Simulation summary

Compound; Symmetry; Theory; Result
Cd2Sn2AsP3; No. 5; GW (G₀W₀@HSE06); theoretical energy band gap 1.03 eV
InGa2AlSb2As2; No. 8; LDA; "VRH shear modulus G 34.11 GPa; Young's modulus (Voigt–Reuss–Hill average) 86.09 GPa; Hill-averaged Poisson ratio 0.262; empirically estimated Vickers hardness 5.151 GPa; longitudinal sound velocity vl (polycrystalline) 4.458 km s⁻¹"